{"compound": "trigonal MgZn2P2", "space_group": "P-3m1, trigonal", "method": "HSE06 hybrid DFT", "calculated least direct gap [eV]": 2.16}
{"compound": "monoclinic Cu2MnF6", "space_group": "C2/m, monoclinic", "method": "r2SCANh", "calculated band gap [eV]": 1.32}